Formula, Symmetry, Case, Functional, Spread of O 1s binding energies across sites (HSE06) [eV]
Sn3W2O9, "P63/m, No. 176", element: O, "HSE06, with a core hole", 0.88